1. ordered Sc₀.₅In₀.₅N (space group P4̄m2): PET-MAD-S 1.6 (machine-learned potential) formation energy referenced to the F4̄3m phases of ScN and InN 7.543 meV per atom